At the r2SCAN level, Li4Ba (space group P6_3/mmc, No. 194) shows a mean Bader charge (Li) of 0.81 e and a mean Bader charge (Ba) of 0.81 e.

At the r2SCAN level, Mn4Al3 (space group C2/m, No. 12) shows a mean Bader charge (Mn) of -0.23 e and a mean Bader charge (Al) of 0.31 e.

At the r2SCAN+rVV10 level, Cs2SrUSe4 (space group P2/m) shows a mean Bader charge (Cs) of 0.77 e, a mean Bader charge (Sr) of 1.50 e, a mean Bader charge (U) of 2.01 e and a mean Bader charge (Se) of -1.26 e.

At the r2SCAN level, Zr2AsP (space group R3m, No. 160) shows a mean Bader charge (Zr) of 1.66 e, a mean Bader charge (As) of -1.46 e and a mean Bader charge (P) of -1.85 e.

According to r2SCAN, Sc2PtAlS (space group P4/nmm, No. 129) has a mean Bader charge (Sc) of 1.66 e, a mean Bader charge (Pt) of -3.35 e, a mean Bader charge (Al) of 1.60 e and a mean Bader charge (S) of -1.57 e.

According to r2SCAN, CaCu10Ag (space group Pmmm) has a mean Bader charge (Ca) of 1.40 e, a mean Bader charge (Cu) of -0.15 e and a mean Bader charge (Ag) of 0.06 e.

At the r2SCAN+rVV10 level, GeV4Te8 (space group F-43m, No. 216) shows a mean Bader charge (Ge) of 0.35 e, a mean Bader charge (V) of 1.14 e and a mean Bader charge (Te) of -0.61 e.

According to r2SCAN+rVV10, C26H28O4 (space group P-1) has a mean Bader charge (C) of 0.12 e, a mean Bader charge (H) of 0.05 e and a mean Bader charge (O) of -1.10 e.

According to r2SCAN, TaVMo (space group P4/nmm, No. 129) has a mean Bader charge (Ta) of 0.27 e, a mean Bader charge (V) of 0.47 e and a mean Bader charge (Mo) of -0.73 e.

At the r2SCAN level, LaRuGe (space group I4/mmm) shows a mean Bader charge (La) of 1.38 e, a mean Bader charge (Ru) of -0.64 e and a mean Bader charge (Ge) of -0.74 e.

According to r2SCAN, Y12Co5Sb (space group Immm, No. 71) has a mean Bader charge (Co) of -2.12 e and a mean Bader charge (Sb) of -2.12 e.

At the r2SCAN+rVV10 level, Cs2Ag2UTe4 (space group C2/m, No. 12) shows a mean Bader charge (Cs) of 0.76 e, a mean Bader charge (Ag) of 0.10 e, a mean Bader charge (U) of 1.79 e and a mean Bader charge (Te) of -0.87 e.

At the r2SCAN level, ZrRh2Zn (space group Fm-3m, No. 225) shows a mean Bader charge (Zr) of 1.71 e, a mean Bader charge (Rh) of -0.97 e and a mean Bader charge (Zn) of 0.22 e.

According to r2SCAN, Na2SnO3 (space group C2/c, No. 15) has a mean Bader charge (Na) of 0.86 e, a mean Bader charge (Sn) of 2.47 e and a mean Bader charge (O) of -1.40 e.

At the r2SCAN level, CaLa2Cu (space group P4mm, No. 99) shows a mean Bader charge (Ca) of 1.18 e, a mean Bader charge (La) of 0.16 e and a mean Bader charge (Cu) of -1.50 e.

At the r2SCAN level, BaScZn4 (space group P6/mmm, No. 191) shows a mean Bader charge (Ba) of 1.22 e, a mean Bader charge (Sc) of 1.51 e and a mean Bader charge (Zn) of -0.68 e.

According to r2SCAN, CaAlSn (space group Pnma, No. 62) has a mean Bader charge (Ca) of 1.33 e, a mean Bader charge (Al) of 0.40 e and a mean Bader charge (Sn) of -1.73 e.

At the r2SCAN+U level, AgBiCuO4 (space group Imma, No. 74) shows a mean Bader charge (Ag) of 0.70 e, a mean Bader charge (Bi) of 2.48 e, a mean Bader charge (Cu) of 1.19 e and a mean Bader charge (O) of -1.09 e.

According to r2SCAN, RaZrN2 (space group P4/nmm, No. 129) has a mean Bader charge (Ra) of 1.42 e, a mean Bader charge (Zr) of 2.21 e and a mean Bader charge (N) of -1.82 e.

According to r2SCAN, HfP2O7 (space group Pnnm) has a mean Bader charge (Hf) of 2.89 e, a mean Bader charge (P) of 3.95 e and a mean Bader charge (O) of -1.54 e.

According to r2SCAN, Mg6Cu2Ag (space group Immm, No. 71) has a mean Bader charge (Mg) of 1.38 e, a mean Bader charge (Cu) of -2.71 e and a mean Bader charge (Ag) of -2.88 e.

According to r2SCAN+rVV10, Fr2KInBr6 (space group Fm-3m) has a mean Bader charge (Fr) of 0.88 e, a mean Bader charge (K) of 0.82 e, a mean Bader charge (In) of 1.56 e and a mean Bader charge (Br) of -0.69 e.

At the r2SCAN level, La4Ni3Pd (space group Pmm2) shows a mean Bader charge (La) of 1.20 e, a mean Bader charge (Ni) of -1.14 e and a mean Bader charge (Pd) of -1.37 e.

At the r2SCAN+rVV10 level, Pt2Se3S (space group P-3m1, No. 164) shows a mean Bader charge (Pt) of 0.26 e, a mean Bader charge (Se) of -0.07 e and a mean Bader charge (S) of -0.31 e.

According to r2SCAN+rVV10, InIBr4 (space group C2/c, No. 15) has a mean Bader charge (In) of 1.51 e, a mean Bader charge (I) of 0.24 e and a mean Bader charge (Br) of -0.44 e.

At the r2SCAN+rVV10 level, Sr2Sn3Bi3 (space group P-62m, No. 189) shows a mean Bader charge (Sr) of 1.34 e, a mean Bader charge (Sn) of 0.00 e and a mean Bader charge (Bi) of -0.89 e.

According to r2SCAN, Na2AgTiF8 (space group Cmmm, No. 65) has a mean Bader charge (Na) of 0.91 e, a mean Bader charge (Ag) of 1.29 e, a mean Bader charge (Ti) of 2.55 e and a mean Bader charge (F) of -0.71 e.

According to r2SCAN, Hf2NiZn (space group P4/mmm) has a mean Bader charge (Hf) of 1.24 e, a mean Bader charge (Ni) of -1.38 e and a mean Bader charge (Zn) of -1.09 e.

According to r2SCAN, ScHf6N (space group C2/c, No. 15) has a mean Bader charge (Sc) of 1.28 e, a mean Bader charge (Hf) of 0.13 e and a mean Bader charge (N) of -2.03 e.

According to r2SCAN, CaNi4B (space group P6/mmm, No. 191) has a mean Bader charge (Ca) of 1.34 e, a mean Bader charge (Ni) of -0.27 e and a mean Bader charge (B) of -0.28 e.

At the r2SCAN+rVV10 level, Ba2GaZrSe5 (space group Cmc2_1, No. 36) shows a mean Bader charge (Ba) of 1.44 e, a mean Bader charge (Ga) of 0.92 e, a mean Bader charge (Zr) of 1.91 e and a mean Bader charge (Se) of -1.14 e.

At the r2SCAN+rVV10 level, Ga2Sn3Br8 (space group C2/m, No. 12) shows a mean Bader charge (Ga) of 0.67 e, a mean Bader charge (Sn) of 1.17 e and a mean Bader charge (Br) of -0.61 e.